DFT results

Formula & Case & Functional & Remark & Result \\
\hline
hexagonal La$_2$O$_3$(0001) hydroxylated to 10.0 OH groups/nm² & surface O atom (bonded to 2 La, and to Zr of the adsorbate; 0.2 Å below the adsorbate-free surface's top heavy atom) beside the adsorbed product of the step O-Zr(NMe2)3* + H2O → O-Zr(NMe2)2(OH)* + HNMe2 (earlier: Zr(NMe2)4 binds at O-H and loses NMe2 as HNMe2), adsorbed at an areal density of 0.83/nm² & r2SCAN ΔSCF on r2SCAN+rVV10 geometries & its lab check passed, but had no case like this; one of several forms of this termination; the surface is metastable, as it has a lower form; the substrate's O line converged slowly; the product may have lower forms & initial-state contribution to the O 1s core-level shift relative to the substrate peak 0.09 eV \\
α-cristobalite SiO2(101) with 4.9 single silanols per nm² & O atom (in C4H12NO3Si; bonded to O and Si; accepting an H bond from O) of the adsorbed product of the step O-SiH2(NEt2)* + O3 → O-SiH(NEt2)(OOOH)* (earlier: SiH2(NEt2)2 binds at O-H and loses NEt2 as HNEt2), coverage 0.61 per nm² & r2SCAN ΔSCF on r2SCAN+rVV10 geometries & not checked against measurements; the product may have lower forms & initial-state part of the O 1s XPS chemical shift relative to oxygen bonded to one neighboring oxygen in O$_3$ vapor -1.01 eV \\
a-Al$_2$O$_3$/a-SiO$_2$ stack & O atom (bonded to 1 Si at 1.69 Å and 2 Al at 1.85 to 1.94 Å; 4.7 Å from the defect's centre; 0.8 Å into the amorphous Al2O3 from the interface) at an O vacancy (charge +1; spin moment 1 μB; 2.6 Å into the amorphous Al2O3 from the interface) in a stack & PBEsol ΔSCF on HSE06 geometries & atoms' shifts narrowly missed their lab check; one small model of the interface & initial-state O 1s CLS vs. the mean line of the defect-free a-Al$_2$O$_3$ interior 1.67 eV; final-state contribution to the O 1s core-level shift relative to the mean line inside defect-free amorphous Al$_2$O$_3$ 0.03 eV \\
GaAs(110) (clean surface) & O atom (bonded to Ru) of intact adsorbed RuO4, adsorbed at an areal density of 0.74/nm² & r2SCAN ΔSCF on r2SCAN+rVV10 geometries & not checked against measurements; partly dissociated, with a bond stretched by over 18%; a bond of the surface opens & O 1s CLS in the initial-state approximation, relative to O bonded to Ru in isolated RuO$_4$ molecules -0.61 eV \\
hydroxylated w-ZnO(0001) with a bridging OH coverage of 5.6 nm⁻² & O atom (in HO2; bonded to O, and to Zn of the surface; accepting an H bond from O) of reacted H2O2 (split into HO2 (on Zn) and H (on O)), adsorbed at an areal density of 0.92/nm² & r2SCAN ΔSCF on r2SCAN+rVV10 geometries & the slab has an unscreened polarization field; the slab's own field lowers the top's lines by roughly 0.2 eV against the substrate's; other products may be lower & initial-state contribution to the O 1s core-level shift relative to the substrate peak 0.66 eV \\